Calculated properties

porous OSG low-k dielectric (SiCOH) with Si:CH3 = 3:2 (represented by Si$_{27}$C$_{18}$O$_{45}$H$_{54}$), one NH3 molecule, deepest energy well in a single cell, centered 2.56 Å from the closest atom of the undisturbed matrix, with a closest contact of 2.30 Å between H and O
functional: rev-vdW-DF2 on r²SCAN+rVV10 geometries
remark: not checked against measurements; the glass is a bond-switching model
insertion energy (from the gas phase, negative when bound): -0.36 eV

WC (tungsten monocarbide) in P-6m2, ruthenium interstitial defect
functional: PBEsol on r²SCAN geometries
remark: not checked against measurements
solution energy of Ru relative to bulk Ru: 10.99 eV

excess Ru atom dissolved in P-doped SiO2 glass with P:Si of 1:8, charge q = +2, E$_{F}$ − E$_{VBM}$ = E$_{g}$/2, mean of the per-cell minimum-energy sites
functional: r²SCAN+rVV10 on r²SCAN geometries
remark: not checked against measurements; the glass is a bond-switching model
solution energy referenced to bulk Ru: 5.52 eV
solution energy relative to a free Ru atom: -1.15 eV

RhAl (rhodium aluminide) in Pm-3m, nitrogen interstitial defect, N at its most stable position, relative to N$_{2}$ gas
functional: r²SCAN+rVV10 on rescaled r²SCAN geometries
remark: not checked against measurements
solution energy E$_{sol}$ excluding zero-point energy: 2.88 eV
energy of solution corrected for zero-point vibrations using r2SCAN frequencies: 2.90 eV

an extra Ru atom in amorphous Ta2O5, charge +1, Fermi level at mid-gap, mean over cells' lowest sites
functional: DFT-r2SCAN
remark: not checked against measurements; a learned potential made the glass
solution energy referenced to bulk Ru: 1.76 eV
solution energy relative to a free Ru atom: -4.51 eV

WSi$_{2}$ (tungsten silicide) in I4/mmm, cobalt interstitial defect
functional: RPBE on r²SCAN geometries
remark: not checked against measurements; may not be converged with the cell's size; the lone guest isn't fully relaxed
solution energy of Co relative to bulk Co: 1.93 eV

Ga interstitial in amorphous SiBCN with an H content of 8%, total cell charge 0, mean over cells of the lowest-energy site
functional: HSE06 on r²SCAN geometries
remark: not checked against measurements; the glass is a bond-switching model; the guest binds to a flaw of the glass in some cells; the glass settled further in some cells
solution energy relative to a free Ga atom: -2.27 eV

Ru interstitial in hydrogenated amorphous silicon nitride (a-SiN:H, 20 at.% H), total cell charge 0, mean over cells of the lowest-energy site
functional: r²SCAN+rVV10 on r²SCAN geometries
remark: not checked against measurements; the glass is a bond-switching model; the glass settled further in some cells
solution energy referenced to bulk Ru: 1.98 eV
solution energy relative to a free Ru atom: -4.69 eV

single interstitial W atom in a-Ni$_{50}$Ta$_{50}$, relaxed from the largest voids, site-averaged
functional: PBEsol on r²SCAN geometries
remark: not checked against measurements; a learned potential made the glass
solution energy referenced to bulk W: 1.22 eV
solution energy at the saddle point of the lowest-barrier hop, relative to bulk W: 2.67 eV

single interstitial Ga atom in a-AlN, charge q = +2, E$_{F}$ − E$_{VBM}$ = E$_{g}$/2, mean of the per-cell minimum-energy sites
functional: DFT-r2SCAN
remark: not checked against measurements; a learned potential made the glass; charge or spin leaves the guest in some cells
solution energy referenced to bulk Ga: 2.42 eV
solution energy relative to a free Ga atom: -0.42 eV

single interstitial Cu atom in a-Al$_{2}$SiO$_{5}$, total cell charge 0, mean over cells of the lowest-energy site
functional: DD-PBE0 on r²SCAN geometries
remark: not checked against measurements; a learned potential made the glass
solution energy relative to a free Cu atom: -0.35 eV

TiAl in P4/mmm, O trapped at a vacancy of Al, O next to 1 Al and 4 Ti, one Ti atom moved from its own site to a site of Al, including the vacancy's formation, O taken from O2 gas, removed Al referred to the pure element
functional: r²SCAN+rVV10 on rescaled r²SCAN geometries
remark: not checked against measurements; run without spin, though r2SCAN would give the crystal moments
solution energy E$_{sol}$ excluding zero-point energy: -2.12 eV
energy of solution corrected for zero-point vibrations using r2SCAN frequencies: -2.09 eV

CuAl$_{2}$ (copper dialuminide) in I4/mcm, manganese substituting for aluminum
functional: PBEsol on r²SCAN geometries
remark: not checked against measurements
heat of solution of manganese (references: bulk Mn and bulk Al): 0.77 eV

MoP (molybdenum monophosphide) in P-6m2, aluminum interstitial defect
functional: PBEsol on r²SCAN geometries
remark: not checked against measurements
solution energy of Al relative to bulk Al: 4.77 eV

AuAl$_{2}$ (gold dialuminide) in Fm-3m, V_Al–Cl complex, Cl coordination: 4 Au + 6 Al, incl. E$_{f}$ of the Al vacancy, μ_Cl from Cl$_{2}$(g), μ_Al from elemental Al
functional: DFT-r2SCAN
remark: not checked against measurements
solution energy E$_{sol}$ excluding zero-point energy: 1.89 eV
ZPE-corrected solution energy: 1.90 eV

Ru in P63/mmc, interstitial N, most stable site, N next to 6 Ru, N taken from N2 gas
functional: RPBE on rescaled r²SCAN geometries
remark: the same calculation in r2SCAN missed its lab check on heats of solution
solution energy E$_{sol}$ excluding zero-point energy: 2.11 eV
energy of solution corrected for zero-point vibrations using r2SCAN frequencies: 2.13 eV